Calculated properties

Compound & System & Functional & Remark & Result \\
\hline
fluorinated ($\bar{1}$11)-oriented slab of monoclinic ZrO$_{2}$ with 18.0 × 10¹⁴ fluorine atoms per cm² & ligand transfer F* + TiCl4 → Cl* + TiFCl3, which hands Cl to a top Zr atom (originally bonded to 5 F and 3 O; already with 2 Cl in place of as many F), surface area of 1.33 nm² per cell & RPBE//r²SCAN+rVV10 & not checked against measurements; other bonds change too; the starting surface has a lower form; the surface is metastable, as it has a lower form & adsorption energy E$_{ads}$ prior to reaction, with negative values for exothermic adsorption 0.71 eV \\
hydrogen-terminated Si(111) surface & reaction SiH3CH3(g) + H* → SiH2CH3* + H2(g) (exchange with a surface group; the two bonds swap partners) at a surface Si atom, A = 1.15 nm² per surface cell & RPBE//r²SCAN+rVV10 & not checked against measurements & E$_{ads}$ of the unreacted molecule (negative = bound) 0.13 eV; energy change on going from the separated reactants to the separated products 0.14 eV; E(adsorbed products) − E(separated reactants), before desorption 0.14 eV; product desorption energy 0.00 eV \\
β-Si$_{3}$N$_{4}$(0001) with Cl and NH coverages of 6.0 and 6.0 nm⁻² & etch step (*N)2(*NH)SiCl + HF(g) → (*N)(*NH)SiClF + *NH (HF breaking the Si-N back bond (to *N)), simulation cell of 1.50 nm² & HSE06-D3(BJ)//r²SCAN+rVV10 with a ωB97M-V cluster correction & not checked against measurements & adsorption energy ΔE$_{ads}$ of the unreacted species (more negative = more strongly bound) -0.15 eV; product energy relative to the separated reactants 0.17 eV \\
α-cristobalite SiO$_{2}$(101) at a hydroxyl coverage of 4.9 nm⁻² (one OH per silanol Si) & reaction Zn-O-H* + AlMe3 → Zn-O-AlMe2* + CH4 (next cycle's ligand exchange; following O-H* + ZnMe2 → O-ZnMe* + CH4 and then O-ZnMe* + H2O → O-Zn(OH)* + CH4; the grafted Zn is bonded to one O and one OH of the surface), in-plane supercell area of 1.63 nm² & r²SCAN+rVV10 & not checked against measurements & binding energy of the reactant to the surface (negative if bound) -1.89 eV; final-state energy with the by-product desorbed, referenced to the isolated reactants -2.16 eV; energy of reaction with all products still adsorbed, relative to the isolated reactants -2.07 eV \\
fluorinated bixbyite Y2O3(111), with 9.3 F per nm² & etch step HF(g) → F (on 1 Y) + H (on 1 O) (HF splitting its H-F bond, starting over Y and O), 1.94 nm² cell & rev-vdW-DF2//r²SCAN+rVV10 & not checked against measurements; the surface has many forms, and lower ones may exist & adsorption energy E$_{ads}$ prior to reaction, with negative values for exothermic adsorption -0.65 eV; reaction energy relative to the separated reactants -1.41 eV \\
HfOF$_{2}$ (amorphous) & ligand transfer F* + SiHCl(CH3)2 → Cl* + SiHF(CH3)2, which hands Cl to a top Hf atom (originally bonded to 6 F), surface area of 1.39 nm² per cell & rev-vdW-DF2//r²SCAN+rVV10 & not checked against measurements; one site of one small amorphous model & adsorption energy E$_{ads}$ prior to reaction, with negative values for exothermic adsorption -0.74 eV; energy change of reaction, separated reactants to products after desorption -0.09 eV; energy of the adsorbed products relative to the separated reactants, before desorption -0.61 eV; E$_{des}$ of the gaseous product 0.52 eV \\
bare (110) facet of InP & etch step *InF + HF(g) → *InF-F + H (on 1 P), where F is shared with In (HF splitting its H-F bond; once the site has reacted with 1 HF), surface area of 1.47 nm² per cell & ωB97M-V//r²SCAN+rVV10 & not checked against measurements & adsorption energy E$_{ads}$ prior to reaction, with negative values for exothermic adsorption -1.10 eV; reaction energy relative to the separated reactants -0.73 eV \\
H-passivated Ge(001)-(2×1) & reaction GeCl2(g) + H* → GeHCl2* (insertion in a surface bond) at a surface Ge atom, A = 2.56 nm² per surface cell & rev-vdW-DF2//r²SCAN+rVV10 & not checked against measurements & E$_{ads}$ of the unreacted molecule (negative = bound) -0.64 eV; reaction energy from separated reactants to product -0.84 eV \\
bare MgO(100) & ligand transfer O* + BBr3 → O-BBr2* + Br*, which hands Br to a top Mg atom (originally bonded to 5 O), 1.41 nm² cell & RPBE//r²SCAN+rVV10 & not checked against measurements & adsorption energy E$_{ads}$ prior to reaction, with negative values for exothermic adsorption -1.13 eV \\
TaN(0001) (θ phase), NH-terminated with every next-layer N site filled by NH & reaction N-H* + InMe3 → N-InMe2* + CH4 (first ligand exchange), A = 0.89 nm² per surface cell & r²SCAN+rVV10 & not checked against measurements; its electronic state is in doubt & E$_{ads}$ of the unreacted molecule (negative = bound) -0.82 eV; energy change on going from the separated reactants to the separated products -1.32 eV \\
otherwise clean InAs(110) & reaction AsH3(g) + CH3* → AsH2* + CH4(g) (exchange with a surface group; the molecule's H atom bonds to the surface group's C atom, and the rest of the molecule stays on the surface) at a surface In atom, a neighbouring As bears H, 1.57 nm² cell & r²SCAN+rVV10 & not checked against measurements & E$_{ads}$ of the unreacted molecule (negative = bound) -0.64 eV; energy change on going from the separated reactants to the separated products -1.14 eV; E(adsorbed products) − E(separated reactants), before desorption -1.39 eV; product desorption energy 0.25 eV \\
H-passivated Ge(001)-(2×1) & reaction Ga(CH3)3(g) + H* → Ga(CH3)2* + CH4(g) (exchange with a surface group; the two bonds swap partners) at a surface Sn atom next to Ge, A = 2.56 nm² per surface cell & ωB97M-V//r²SCAN+rVV10 with a CCSD(T) cluster correction & not checked against measurements & E$_{ads}$ of the unreacted molecule (negative = bound) -0.60 eV; energy change on going from the separated reactants to the separated products -1.27 eV; E(adsorbed products) − E(separated reactants), before desorption -1.42 eV; product desorption energy 0.15 eV \\
adsorbate-free In$_{0.25}$Ga$_{0.75}$N(10$\bar{1}$0) & reaction Ga(CH3)3(g) → Ga(CH3)2* + CH3* (dissociative adsorption; Ga(CH3)2 goes to the N atom and CH3 to the Ga atom) at two bonded surface atoms (bare Ga and bare N), A = 1.39 nm² per surface cell & HSE06-D3(BJ)//r²SCAN+rVV10 & not checked against measurements; one random arrangement of the alloy & E$_{ads}$ of the unreacted molecule (negative = bound) -1.93 eV; reaction energy from separated reactants to product -2.68 eV \\
hydroxylated monoclinic HfO$_{2}$($\bar{1}$11) with 2.3 terminal and 2.3 bridging OH/nm² & reaction Cr(CO)6 → Cr(CO)5* + CO (neutral ligand's displacement), A = 1.31 nm² per surface cell & ωB97M-V//r²SCAN+rVV10 & not checked against measurements; a more strongly bound state lies off this path & E$_{ads}$ of the unreacted molecule (negative = bound) -0.94 eV \\
clean In$_{2}$O$_{3}$(111), bixbyite (D5_3) structure & ligand transfer O* + POCl3 → O-POCl2* + Cl*, which hands Cl to a top In atom (originally bonded to 5 O), surface area of 1.78 nm² per cell & ωB97M-V//r²SCAN+rVV10 & not checked against measurements & adsorption energy E$_{ads}$ prior to reaction, with negative values for exothermic adsorption -1.14 eV \\
HfF$_{4}$ (100) & ligand transfer F* + CCl4 → Cl* + CFCl3, which hands Cl to a top Hf atom (originally bonded to 6 F), surface area of 1.52 nm² per cell & rev-vdW-DF2//r²SCAN+rVV10 & not checked against measurements & adsorption energy E$_{ads}$ prior to reaction, with negative values for exothermic adsorption -0.31 eV; energy change of reaction, separated reactants to products after desorption 0.08 eV; energy of the adsorbed products relative to the separated reactants, before desorption 0.14 eV; E$_{des}$ of the gaseous product -0.05 eV \\
clean GaAs(001)-c(4×4)α & reaction Zn(C2H5)2(g) → ZnC2H5* + C2H5* (dissociative adsorption; ZnC2H5 goes to the As atom and C2H5 to the Ga atom) at the two atoms of one dimer (bare Ga and bare As), the dimer is the middle one of its block, 1.28 nm² cell & HSE06-D3(BJ)//r²SCAN+rVV10 & not checked against measurements & E$_{ads}$ of the unreacted molecule (negative = bound) -0.90 eV; reaction energy from separated reactants to product -0.87 eV \\
fluorinated α-phase Al$_{2}$O$_{3}$(0001) with 15.3 F per square nanometre & ligand transfer F* + SiBr4 → Br* + SiFBr3, which hands Br to a top Al atom (originally bonded to 3 O and 3 F), surface area of 1.37 nm² per cell & rev-vdW-DF2//r²SCAN+rVV10 & not checked against measurements & adsorption energy E$_{ads}$ prior to reaction, with negative values for exothermic adsorption -0.31 eV; energy of the separated products relative to the separated reactants, in the most stable surface configuration found 0.92 eV \\
4H-SiC(000$\bar{1}$) with a monolayer of F (one on each outermost C atom) & etch step (*Si)3CF + HF(g) → (*Si)2CHF + *SiF (HF breaking the C-Si back bond), simulation cell of 0.98 nm² & rev-vdW-DF2//r²SCAN+rVV10 & not checked against measurements; on the hexagonally stacked one of this polytype's two terraces & adsorption energy ΔE$_{ads}$ of the unreacted species (more negative = more strongly bound) -0.08 eV \\
adsorbate-free InN(10$\bar{1}$0) & reaction N2H4(g) → NH2* + NH2* (dissociative adsorption; NH2 goes to the N atom and NH2 to the In atom) at two bonded surface atoms (bare In and bare N), A = 1.61 nm² per surface cell & RPBE//r²SCAN+rVV10 & not checked against measurements & E$_{ads}$ of the unreacted molecule (negative = bound) -1.03 eV; reaction energy from separated reactants to product -1.37 eV \\
β-ZrF$_{4}$(100) slab & ligand transfer F* + SiCl4 → Cl* + SiFCl3, which hands Cl to a top Zr atom (originally bonded to 6 F; already with 1 Cl in place of as many F), surface area of 1.54 nm² per cell & rev-vdW-DF2//r²SCAN+rVV10 & not checked against measurements & adsorption energy E$_{ads}$ prior to reaction, with negative values for exothermic adsorption -0.35 eV; energy change of reaction, separated reactants to products after desorption 0.09 eV; energy of the adsorbed products relative to the separated reactants, before desorption -0.19 eV; E$_{des}$ of the gaseous product 0.28 eV \\
TiN(111) terminated by a full NH layer at the next N lattice sites & reaction N-H* + SiH2Cl2 → N-SiH2Cl* + HCl (first ligand exchange), A = 0.93 nm² per surface cell & rev-vdW-DF2//r²SCAN+rVV10 & not checked against measurements & E$_{ads}$ of the unreacted molecule (negative = bound) -0.31 eV; energy change on going from the separated reactants to the separated products -0.40 eV; E(adsorbed products) − E(separated reactants), before desorption -0.66 eV; product desorption energy 0.27 eV \\
adsorbate-free GaSb(110) & reaction GeH4(g) → GeH3* + H* (dissociative adsorption; GeH3 goes to the Ga atom and H to the Sb atom) at two bonded surface atoms (bare Ga and bare Sb), A = 1.58 nm² per surface cell & r²SCAN+rVV10 & not checked against measurements & E$_{ads}$ of the unreacted molecule (negative = bound) -0.34 eV; reaction energy from separated reactants to product -0.05 eV; reaction energy ΔE, separated reactants → product, at the most favorable site found -0.64 eV \\